RPBE//rev-vdW-DF2 run on the reaction Ni(iPr-dad)2* → Ni(CH3CH(CH2)NCHCHNCH(CH3)CH3)(iPr-dad)* + H* on Al-terminated NiAl(100), iPr-dad: 1,4-diisopropyl-1,4-diazabutadiene finished: E_a from the adsorbed reactant = 1.19 eV, transition-state energy referenced to the vapour-phase reactant = 1.19 eV